We ran r²SCAN+rVV10 on a free-standing (111) film of 5 cation layers cut from polar orthorhombic (Pca21) Hf0.5Zr0.5O2 (polar axis c, Hf and Zr in alternate planes, with 4 HF taken up on each face per 45 Å² cell) (remark: not checked against measurements; some molecules are loosely bound and turn easily; sensitive to the arrangement of H; the k-mesh can miss a band edge) and found that its ionisation energy of the positively polarised face is 5.86 eV and its electron affinity χ of the positively poled surface is 2.23 eV.